DFT results

Within DFT-HSE06, Ca$_{15}$CuS$_{16}$ (space group I4/mmm) is found to have a ΔE$_{f}$ of -2.15 eV/atom.
YMg2Ge2 (space group P4/mmm) was studied in DFT-r2SCAN, where its ΔE$_{f}$ equals -0.51 eV/atom.
Ti$_{3}$SnC (space group Pm$\bar{3}$m) (spin-restricted) was studied in r²SCAN+rVV10, where its ΔE$_{f}$ equals -0.67 eV/atom.
YSiI (space group P$\bar{3}$m1) was studied in r²SCAN+rVV10, where its ΔE$_{f}$ equals -1.17 eV/atom.
Li2RhIn (space group F-43m) was studied in r²SCAN+rVV10, where its ΔE$_{f}$ equals -0.38 eV/atom.
Within DFT-PBEsol, Na$_{7}$Lu$_{8}$PdS$_{16}$ (space group R3m) is found to have a ΔE$_{f}$ of -1.75 eV/atom.
TaCu26 (space group Fm-3m) was studied in DFT-r2SCAN, where its ΔE$_{f}$ equals 0.06 eV/atom.
Within r²SCAN+rVV10, LaGeBr (space group P$\bar{3}$m1) is found to have a ΔE$_{f}$ of -1.48 eV/atom.